First-principles data

formula	symmetry	system	functional	remark	result
pyrite-type magnesium ditelluride	-	-	DFT (LDA)	-	lowest optical phonon at the zone centre (negative if imaginary) 53.37 cm⁻¹
ordered Sn0.5Ge2.5V2	I-4, #82	-	PET-OMAD-S (machine-learned potential)	-	lowest optical phonon at the zone centre (negative if imaginary) -107.2 cm⁻¹
Sc3C2I	P-3m1, #164	-	DFT-r2SCAN	-	lowest optical phonon at the zone centre (negative if imaginary) 69.31 cm⁻¹
BaSnHf2O6	P4/mmm, #123	-	MACE-MPA-0 (machine-learned potential)	-	lowest optical phonon at the zone centre (negative if imaginary) -140.3 cm⁻¹
ordered Mg0.5Zn0.5	P-6m2, #187	(0001) in-plane biaxial strain of +1.5%	PET-MAD-S 1.6 (machine-learned potential)	-	lowest optical phonon at the zone centre (negative if imaginary) 140.6 cm⁻¹
L12 MgAg3	Pm-3m, #221	(001) in-plane biaxial strain of +1%	optB88-vdW	-	lowest optical phonon at the zone centre (negative if imaginary) 97.45 cm⁻¹
ordered W0.5Mo0.5O2	P-6m2, #187	-	PET-OMat-S+D3(BJ) (machine-learned potential)	-	lowest optical phonon at the zone centre (negative if imaginary) 22.25 cm⁻¹
InBeN	P21/c, #14	-	PET-MAD-S 1.6 (machine-learned potential)	-	lowest optical phonon at the zone centre (negative if imaginary) 43.66 cm⁻¹
Rb5CuSe3	P-62m	+1% biaxial strain in the (11-20) plane	PET-OMat-S (machine-learned potential)	-	lowest optical phonon at the zone centre (negative if imaginary) 25.96 cm⁻¹
ordered Sc0.5In0.5N	P4/mmm, #123	-	DFT-PBE	-	lowest optical phonon at the zone centre (negative if imaginary) 145.9 cm⁻¹
ordered Cs0.25K0.75Cl	Pm-3m, #221	(001) in-plane biaxial strain of -0.8%	CHGNet 0.3.0 (machine-learned potential)	-	lowest optical phonon at the zone centre (negative if imaginary) 26.23 cm⁻¹
Pt3Co5Si8	Cm, #8	-	PET-OMat-S (machine-learned potential)	-	lowest optical phonon at the zone centre (negative if imaginary) 39.83 cm⁻¹
ordered Ba0.5Ca0.5TiO3	Pm, #6	-	rigid-ion Morse (force field)	doubtful	lowest optical phonon at the zone centre (negative if imaginary) 88.04 cm⁻¹
rubidium telluride	Fm-3m, #225	in the Rb2Se lattice	PET-MAD-S 1.6 (machine-learned potential)	-	lowest optical phonon at the zone centre (negative if imaginary) 92.12 cm⁻¹
GaAlNSb	P3m1	-	r2SCAN+rVV10	doubtful: differences from other cells or methods may come from unequal k-meshes, smearings or other settings	lowest optical phonon at the zone centre (negative if imaginary) 64.56 cm⁻¹
Ge5Si	Imm2	-	PET-MAD-S 1.6 (machine-learned potential)	-	lowest optical phonon at the zone centre (negative if imaginary) 80.90 cm⁻¹
Li3VNi3O8	R-3m, #166	-	PET-OMat-S (machine-learned potential)	-	lowest optical phonon at the zone centre (negative if imaginary) -201.6 cm⁻¹
CaCdZnS3	P3m1, #156	-	DFT-PBE	-	lowest optical phonon at the zone centre (negative if imaginary) 31.46 cm⁻¹; mean electronic relative permittivity 5.241; long-wavelength refractive index (mean over directions) 2.289
ordered GeSe0.2Te0.8	R3m, #160	-	PET-OMAD-S (machine-learned potential)	-	lowest optical phonon at the zone centre (negative if imaginary) 35.99 cm⁻¹
tetradymite-type Sb2SeTe2	-	biaxially strained by +1.6% in the (0001) plane, cell otherwise fixed	vdW-DF-C09	-	lowest optical phonon at the zone centre (negative if imaginary) 50.67 cm⁻¹
ordered Si0.5Ge0.5	R3m, #160	-	GFN1-xTB (tight binding)	-	lowest optical phonon at the zone centre (negative if imaginary) 69.73 cm⁻¹
CdZnTe2	R3m	-2.25% biaxial strain in the (0001) plane, other dimensions held	MACE-MPA-0 (machine-learned potential)	-	lowest optical phonon at the zone centre (negative if imaginary) 29.30 cm⁻¹
ordered PbS0.2Se0.2Te0.6	I4mm, #107	-	DFT (LDA)	-	lowest optical phonon at the zone centre (negative if imaginary) -72.95 cm⁻¹
Ba3Ge2	P43212, #96	-	PBE+D3(BJ)	-	lowest optical phonon at the zone centre (negative if imaginary) 30.06 cm⁻¹